First-principles data

formula & symmetry & system & method & remark & result \\
\hline
orthorhombic TiMn$_2$Te$_4$ & Pnma, #62 & - & r²SCAN & - & compression modulus 41 GPa \\
tetragonal HfSr$_2$GeO$_6$ & I4/m, #87 & - & r²SCAN & - & energy separation to the next conduction band at the CBM 0.77 eV; minimum splitting between the top two valence bands near the VBM 0.00 eV; m$_h$* along the lightest direction 1.14 m₀; maximum eigenvalue of the hole effective-mass tensor 2.61 m₀; splitting between the spin-up and spin-down valence band maxima 0.00 eV; splitting between the top two valence bands at the VBM 0.00 eV \\
monoclinic YB$_3$O$_6$ & C2/c, #15 & - & r2SCAN+rVV10 & - & crystallographic density D$_x$ 3.82 g/cm³; atomisation energy per atom 6.96 eV per atom \\
tetragonal PtZn$_2$O$_4$ & P4$_1$22, #91 & - & r²SCAN & - & crystallographic density D$_x$ 8.31 g/cm³; E$_{hull}$ (compound itself excluded from the hull) -30 meV atom⁻¹; atomisation energy per atom 4.09 eV per atom \\
rhombohedral InHgAsSe & R3m, #160 & - & r2SCAN+rVV10 & - & crystallographic density D$_x$ 6.82 g/cm³; E$_{hull}$ (compound itself excluded from the hull) 24 meV atom⁻¹; atomisation energy per atom 2.59 eV per atom \\
monoclinic Hg₂CdTeSeS & Cc & - & r2SCAN+rVV10 & - & E$_{form}$ -0.35 eV per atom \\
tetragonal Mg$_5$TeSe$_2$S$_2$ & I$\bar{4}$m2, #119 & - & r2SCAN+rVV10 & - & magnetic moment 0.00 μB/atom \\
TaAsO4 & P21/c & - & r²SCAN & - & magnetic moment 0.00 μB/atom \\
monoclinic ReW$_2$VZr$_2$O$_{16}$ & Pm, #6 & - & r2SCAN+rVV10 & - & magnetic moment 0.00 μB/atom \\
orthorhombic Cu$_4$CaO$_5$ & Pmmn, #59 & - & r2SCAN+U+rVV10 & - & crystallographic density D$_x$ 5.78 g/cm³; E$_{hull}$ (compound itself excluded from the hull) 69 meV atom⁻¹ \\
rhombohedral ZrHf$_3$S$_8$ & R$\bar{3}$m, #166 & - & HSE & - & calculated bandgap energy 1.28 eV \\
rhombohedral CrNaF$_6$ & R$\bar{3}$, #148 & - & r2SCAN+U & - & shear modulus 9 GPa; modulus of elasticity in tension 21 GPa \\
CrTaMo2O10 & P21/m & - & r2SCAN+U & - & magnetic moment 0.00 μB/atom \\
orthorhombic TcNaO$_4$ & Cmcm, #63 & - & HSE & - & calculated smallest direct gap 4.95 eV \\
cubic Cu$_4$La$_3$BaO$_{12}$ & Im$\bar{3}$, #204 & - & r²SCAN & - & atomic volume 11.6 A^3/atom \\
Na2TiMoO6 & C2 & element: Li & the filling of voids (a learned potential's choice of filling) & - & lithium uptake in atoms per formula unit 1 \\
CrTeO6 & P21 & - & HSE & - & calculated bandgap energy 2.95 eV \\
monoclinic CrFe$_8$Ba$_7$As$_{16}$O$_{44}$ & Pm, #6 & - & r2SCAN+U & - & crystallographic density D$_x$ 4.56 g/cm³; E$_{hull}$ (compound itself excluded from the hull) 25 meV atom⁻¹ \\
orthorhombic AlN (021) surface & Cmc2$_1$, #36 & - & r²SCAN & may be polar & surface energy 2.61 J/m^2 \\
tetragonal CdSr$_4$Cl$_{10}$ & I4/m, #87 & - & r2SCAN+rVV10 & - & crystallographic density D$_x$ 3.37 g/cm³; E$_{hull}$ (compound itself excluded from the hull) 62 meV atom⁻¹; atomisation energy per atom 4.05 eV per atom \\
HfInB & C2/m & - & r2SCAN+rVV10 & - & atomic volume 16.0 A^3/atom \\
orthorhombic SnMg$_{14}$Te$_{16}$ & Imm2, #44 & - & r2SCAN+rVV10 & - & compression modulus 34 GPa \\
trigonal Mo$_2$Ta$_2$Mg$_3$Si$_2$N$_{10}$ & P$\bar{3}$m1, #164 & no spin & r²SCAN & - & crystallographic density D$_x$ 7.03 g/cm³; atomisation energy per atom 5.85 eV per atom; density of states at the Fermi energy 0.273 per eV per atom \\
triclinic Ti$_8$Ge$_{15}$WO$_{48}$ & P1, #1 & - & HSE & - & calculated energy gap including spin-orbit interaction 1.64 eV; crystallographic density D$_x$ 4.29 g/cm³; E$_{hull}$ (compound itself excluded from the hull) 48 meV atom⁻¹ \\